DFT results

## reduced-density amorphous InGaZnO4 (ρ = 5.53 g cm⁻³), In atom (bonded to 5 O; to 6 O without the defect; 2.55 Å from the defect) at interstitial H (charge +1; as a hydroxyl; nearest metals Zn at 2.3 Å, Zn at 2.4 Å, In at 2.5 Å, Ga at 2.7 Å and Ga at 3.4 Å)
HSE06 on r2SCAN geometries results
remark: such values missed their lab check, which had only other elements; a learned potential made the glass
quadrupole coupling C_Q of ¹¹⁵In: 110 MHz